Q: What does r2SCAN molecular dynamics give for the recoil ejection of SiO from the surface of Si0.5Ge0.5(100)-(2×1), with one H on each dimer atom, then modified (added O: 0.8 per nm²) (kick along the outward normal to the group SiO as a whole with ligands that it shared with its neighbours, which has 3 Si-Ge and 1 O-Si bonds to the surface and whose Si lies 2.83 Å below the highest atom, 1.22 nm² cell at 0 K, one trajectory after a recoil of 10.31 eV)?
A: The force pulling the SiO back (at 8.09 fs) is 4.76 eV/Å, the force pulling the SiO back (at 16.82 fs) is 5.27 eV/Å, the force pulling the SiO back (at 27.3 fs) is 3.04 eV/Å, the force pulling the SiO back (at 40.8 fs) is 1.44 eV/Å, the force pulling the SiO back (at 54.3 fs) is 0.72 eV/Å and the force pulling the SiO back (at 70.8 fs) is 0.76 eV/Å.